[rev-vdW-DF2//r2SCAN+rVV10] monoclinic ZrO2(-111), hydroxylated (4.5 bridging OH per nm²), reaction O-H* + HfCl4 → O-HfCl3* + HCl, 1.33 nm² cell (remark: not checked against measurements): final-state energy with products adsorbed, relative to reactants at infinite separation = -2.05 eV, ΔE_rxn (separated reactants → separated products) = -1.54 eV, energy cost of desorbing the volatile by-product = 0.51 eV
[RPBE] Ni, substitutional yttrium atom (remark: this method missed its lab check): hydrostatic strain-induced shift in formation energy at ΔV/V = -1.5% = 244 meV, hydrostatic strain-induced shift in formation energy at ΔV/V = +1.5% = -237 meV, formation energy shift under -2% in-plane biaxial strain on (111) = 463 meV, formation energy shift under +2% in-plane biaxial strain on (111) = -450 meV, ΔE_f at -1% strain under uniaxial stress along [100] = 45 meV, ΔE_f at +1% strain under uniaxial stress along [100] = -47 meV
[DD-RSH-CAM] α-As2Te3 (space group C2/m), sulfur dopant on a tellurium site, on the 4i site with 3 As neighbours at a mean 2.82 Å (remark: a further charge may be stable; this method missed its lab check): stable dopant charge state q (the only one) = 0.00 e
[DFT (r2SCAN)] O vacancy near the interface of HfO2/SiO2 on Si(001), 1.1 Å into the amorphous HfO2 from interface 2, the first interface of SiO2 with HfO2, total charge +1, reaction: H in the O vacancy → the vacancy + H on a nearby anion (remark: one path at one site in one model; the products have a lower arrangement; not checked against measurements): E_a,rev = 0.42 eV, reaction energy ΔE_r (E_FS − E_IS) = 2.71 eV
[HSE06+D3(BJ)//r2SCAN+rVV10] a 6-atom Au cluster on monolayer WSe2, unreacted with the surface (remark: the same calculation in r2SCAN+rVV10 missed its lab check; the flat form isn't level): energy of the heaped or upright form less the flat-lying form = 0.33 eV
[rev-vdW-DF2] BuPO3H2 adsorbed on bare Co(0001), coverage 0.68 per nm², intact: shortest adsorbate–surface O–Co distance = 2.14 Å
[B3LYP-D4/C-PCM] second activated complex formed as HBr splits the gallium–phosphorus bond of GaCl2(H2O)-PH2 (a cluster mimicking GaP) in aqueous solution, 3 further explicit waters, etchant at 1 mol/L, its parts already together, a path on which the metal first binds the new group; at this point: Ga-Br forms: Ga(central)–P(leaving) bond length = 2.435 Å, absolute value of the imaginary frequency = 36 cm-1, Ga···Br distance for the bond being formed = 2.716 Å, ∠(incoming group···central atom–leaving group) = 80 degrees
[rev-vdW-DF2] Al(CH3CH(CH2)CH3)2 adsorbed on Al/Sc-terminated Al3Sc(111) (remark: this method missed its lab check): formation energy w.r.t. Al(s) + CH4(g) + H2(g) = 3.76 eV
[ωB97M-V/SMD//B3LYP-D4 with no outer waters] aqueous equilibrium [HfF6]²⁻ + F⁻ ⇌ [HfF7]³⁻ (remark: this method missed its lab check; the method's mean absolute error on like measurements is 8.1 log units): decadic logarithm of the complexation constant at 25 °C = -2.5, Δ_rG° at 25 °C = 14.5 kJ/mol
[ωB97X-D3(BJ)] gaseous WBr3, name: tungsten tribromide: harmonic frequency ω_1 (of 6 modes, lowest first) = 50 cm-1, harmonic frequency ω_2 (of 6 modes, lowest first) = 62 cm-1, harmonic frequency ω_3 (of 6 modes, lowest first) = 63 cm-1, harmonic frequency ω_4 (of 6 modes, lowest first) = 254 cm-1, harmonic frequency ω_5 (of 6 modes, lowest first) = 308 cm-1, harmonic frequency ω_6 (of 6 modes, lowest first) = 308 cm-1
[PBEsol on rescaled r2SCAN geometries] CuAl2 (space group I4/mcm), free-standing 1.13 nm thick (110) film, 11 atomic layers, both faces Al-terminated and cut 0.77 Å above the next Cu layer: density of states at the Fermi level = 0.347 states/(eV atom)
[RPBE on r2SCAN+rVV10 geometries] shorted FeCAP made of (001)-oriented Pca21 Hf0.5Zr0.5O2 and (111)-oriented, hafnium-terminated HfN electrodes, 8 cation planes thick, ordered alloy, rock-salt HfN strained to fit the film, abrupt single-domain model, polarization counted from cubic fluorite (remark: the same calculation in r2SCAN+rVV10 missed its lab check; the electrode is strained by up to 5.3%; includes any change in the interface's bonding): electron barrier with polarization pointing away from the electrode minus that with it pointing toward the electrode = 0.30 eV
[DFT (r2SCAN)] α-quartz SiO2(10-10) with 7.6 vicinal silanols per nm², recoil ejection of OH from the surface, kick along the outward normal to the group OH as a whole, which has 1 O-Si bond to the surface and whose O lies 0.01 Å below the highest atom, 1.31 nm² cell at 0 K (remark: not checked against measurements): frozen-fragment dissociation energy for loss of neutral OH = 6.39 eV
[ωB97M-V//ωB97X-D3(BJ)] gas-phase dissociative electron attachment e⁻ + phenol → OPh⁻ + H (remark: not checked against measurements): thermodynamic threshold energy at 0 K = 1.47 eV
[ωB97X-D3(BJ)] gaseous NH2OH⁺, doublet, cation of: hydroxylamine: internuclear separation R(N–O) = 1.289 Å, bond length r(O-H) = 0.981 Å, bond length r(N-H) = 1.021 Å
[LAK on r2SCAN geometries] amorphous-phase In2O3, In atom (bonded to 5 O; 3.13 Å from the defect) at interstitial H (charge -1; as a hydroxyl; nearest metals In at 2.7 Å, In at 2.7 Å, In at 2.8 Å, In at 3.0 Å and In at 3.1 Å) (remark: such values missed their lab check, which had only other elements; a learned potential made the glass; it may ionize in a larger cell; metals trap two of the electrons, and in HSE06 such forms are almost never as stable as charge +1): nuclear quadrupole interaction constant C_Q(¹¹⁵In) = 150 MHz
[r2SCAN-D4//ωB97X-D3(BJ)] the gas-phase dissociative ionization e⁻ + Mg(NMe2)(OH) → Mg(NMe2) + OH⁺ + 2 e⁻ (remark: not checked against measurements): thermodynamic threshold energy at 0 K = 17.44 eV
[ωB97M-V/SMD//B3LYP-D4 with no outer waters] aqueous [BF(OH)2], trigonal planar, singlet: E_HOMO = -12.133 eV, lowest unoccupied MO energy (orbital may be spatially diffuse) = 0.600 eV, solvation free energy (continuum model) = -51.1 kJ/mol, electric dipole moment (μ) = 5.13 D
[r2SCAN+rVV10] Hf(OMe)4 adsorbed on W(110), with half a layer of O in threefold hollows (2×1), coverage 0.88 per nm², intact: Bader charge on the adsorbate (net, positive for electron loss) = 0.07 e, work function shift upon adsorption = -0.87 eV
[DFT (r2SCAN)] amorphous-phase InGaZnO4, In atom (neighbours O at 2.15, 2.16, 2.20, 2.21, 2.26 and 2.35 Å; nearest metal Zn at 3.16 Å; 5.27 Å from the defect) at an O vacancy (charge +1; the missing O was bonded to 2 In and 2 Zn; nearest metals Zn at 1.9 Å, In at 2.1 Å, In at 2.4 Å, Ga at 3.0 Å and Zn at 3.4 Å) (remark: a learned potential made the glass; it may ionize in a larger cell; this form is never the stable one in HSE06): site-projected s spin magnetisation (PAW sphere) = 0.003 electrons, p-orbital spin population in the atom's PAW sphere = 0.000 electrons, local d spin magnetization in the PAW sphere = 0.000 electrons
[scalar-relativistic r2SCAN] an isolated pair of neutral Na and S atoms, lowest electronic state found, the interaction energy over the bare nuclei's repulsion (remark: not checked against measurements): screening function Φ(R = 0.4 Å) = 0.134, screening function Φ(R = 0.45 Å) = 0.116, screening function Φ(R = 0.5 Å) = 0.0992, screening function Φ(R = 0.6 Å) = 0.0671, screening function Φ(R = 0.7 Å) = 0.0453, screening function Φ(R = 0.8 Å) = 0.0313
[harmonic transition-state theory on RPBE//rev-vdW-DF2] reaction Ru(dmbd)(CO)3* → Ru(CH3C(CH2)C(CH2)CH2)(CO)3* + H* on Ru/Si-terminated CsCl-type RuSi(110), dmbd: 2,3-dimethylbutadiene: base-10 logarithm of the per-site reverse rate constant in s⁻¹ at 300 °C and unit coverages = 7.1, log10 of the reactive uptake coefficient per gas-surface collision at T = 300 °C = -19.4
[harmonic transition-state theory on optB88-vdW//rev-vdW-DF2] Al(C2H5)2Cl* → Al(C2H5)2* + Cl* on Al/Rh-terminated RhAl(110) (remark: the same calculation in rev-vdW-DF2 missed its lab check on barriers): log10 k_fwd (s⁻¹) at 200 °C = 11.9, log10 k_fwd (s⁻¹) at 300 °C = 12.2, log10 k_fwd (s⁻¹) at 400 °C = 12.5, base-10 logarithm of the per-site reverse rate constant in s⁻¹ at 300 °C and unit coverages = 12.9, log10 of the reactive uptake coefficient per gas-surface collision at T = 300 °C = 0.0
[PBE0-D3(BJ)//ωB97X-D3(BJ)] gas-phase dissociation ZrF2(NMe2)2 → ZrF(NMe2)2 + F (remark: not checked against measurements): BDE at 0 K = 6.54 eV
[ωB97X-D3(BJ)] gaseous Mo(NtBu)Me⁺, triplet, cation of: (tert-butylimido)(methyl)molybdenum: internuclear separation R(Mo–N) = 1.657 Å, distance between the central Mo atom and a coordinating C atom = 2.069 Å, C-Mo-N bond angle = 100 degrees
[a mean-field microkinetic model on RPBE//rev-vdW-DF2 (worse than guessing on published processes)] thermal ALD of RuAl on Al-terminated RuAl(100) from RuO4, then AlH3(N(CH3)3), doses: 10 Pa for 2 s then 100 Pa for 10 s, with 5 s purges (remark: this model missed its lab check; saturation is unsure, as dense layers rebuild the surface; no growth of RuAl, with solid Al2O3 favoured; that may be false, as this functional puts deposition too far uphill; the co-reactant alone keeps depositing its own metal): net growth per cycle (GPC) of Al at 300 °C = 0.00 atoms/nm², net growth per cycle (GPC) of Ru at 300 °C = 0.00 atoms/nm², net growth per cycle (GPC) of Al at 400 °C = 0.00 atoms/nm², net growth per cycle (GPC) of Ru at 400 °C = 0.00 atoms/nm²
[PBEsol ΔSCF on r2SCAN+rVV10 geometries] bare Ru(0001), C atom (in C4H11OSi; bonded to 3 H and Si, and to Ru of the surface) of reacted SiMe3(OEt) (split into C4H11OSi (on Ru) and CH3 (on Ru)), coverage 0.99 per nm² (remark: not checked against measurements; other products may be lower): core-level C 1s binding-energy shift (relative to C bonded to 3 H and Si in gaseous SiMe3(OEt), after adding the adsorbate-free surface's work function) = -1.07 eV
[DFT (r2SCAN)] Ia-3 phase of In2O3 with gallium incorporated at 1.56% of its indium sites (4.8×10²⁰ dopants per cm³), periodic array of neutral dopants, site beside 6 O, at the undoped r2SCAN lattice, site symmetry -3, no spin-orbit coupling (remark: not checked against measurements; another form is close in energy, and other methods may prefer it): root-mean-square matrix element for electron scattering by dopants, multiplied by the cell volume, at wavevector transfer 0.54 Å⁻¹ and 0.99 eV from the band edge = 11 eV Å³
[B2GP-PLYP-D3(BJ)//ωB97X-D3(BJ)] the gas-phase ion-pair formation e⁻ + CFBrI → CFI⁺ + Br⁻ + e⁻ (remark: not checked against measurements): thermodynamic threshold energy at 0 K = 8.06 eV
[hybrid DFT (HSE06)] β-N4Si3, nitrogen on the silicon site, in its lowest form at each charge (remark: not checked against measurements): minimum eigenvalue of the elastic dipole tensor P(q = +1), electron chemical potential at the VBM (positive for a defect that expands the host) = -19.5 eV, middle principal elastic dipole moment at charge +1, Fermi level at VBM (sign convention: positive expands the crystal) = -19.3 eV, largest principal value of the elastic dipole tensor in charge state +1 with the Fermi level at the VBM (positive for lattice expansion) = -16.1 eV
[HSE06 + transition-state theory with a kT/h prefactor] a regular O atom near the interface of amorphous HfO2 on amorphous In2O3, 6.5 Å into the amorphous In2O3 from interface 1, total charge +1, reaction: O-H → H on another O, sought towards the channel's middle (remark: one path at one site in one model; the reactants have a lower arrangement; not checked against measurements): log10 of the ZPE-corrected forward rate constant in s⁻¹ at 125 °C = 7.9, log10 of the ZPE-corrected forward rate constant in s⁻¹ at 400 °C = 10.2
[transition-state theory on HSE06-D3(BJ)//r2SCAN+rVV10] Si(100)-(2×1):Cl with one Cl per dimer atom, reaction Mo(CO)6 → Mo(CO)5* + CO, 1.18 nm² cell, gas at 10 Pa (remark: not checked against measurements): E_a for desorption of the gaseous product (Arrhenius, 250 °C) = 0.07 eV, log10(k_des/s⁻¹) of the gaseous product at 250 °C = 12.8